Calculated properties

formula & space group & method & formation energy from the elements [eV/atom] \\
\hline
NaAg2AlCl6 & Fm-3m & PBEsol & -0.91 \\